Calculated properties

Within mBEEF, Y3Au2Ga (P4/mmm) is found to have a volume of 23.0 Å³ per atom.